formula & system & method & remark & result \\
\hline
amorphous indium gallium zinc oxide with an atomic ratio of In:Ga:Zn = 3:1:1 & O atom (of a hydroxyl; neighbours Zn at 1.94 Å (which has 4 O), In at 2.29 Å (5 O), In at 2.33 Å (6 O); H at 0.969 Å; 0.97 Å from the defect) at interstitial H (charge +1; as a hydroxyl; nearest metals Zn at 2.3 Å, Zn at 2.5 Å, In at 2.6 Å, In at 2.8 Å and In at 2.8 Å) & LAK ΔSCF on r2SCAN geometries & a learned potential made the glass; includes a lasting rearrangement of the glass; without the cell's charged background, about 0.2 eV higher per unit of positive charge & core-level O 1s binding-energy shift (relative to its element's mean in the defect-free film) 1.45 eV \\
bare (010) β-Ga$_2$O$_3$ & O atom (bonded to C, and to Ga of the surface; O-C 1.25 Å, O-surface Ga 1.98 Å) of intact adsorbed Mo(CO)6, coverage 0.73 per nm² & PBEsol ΔSCF on r2SCAN+rVV10 geometries & not checked against measurements; the surface is metastable, as it has a lower form & core-level O 1s binding-energy shift (relative to O bonded to C in gaseous hexacarbonylmolybdenum) -1.63 eV \\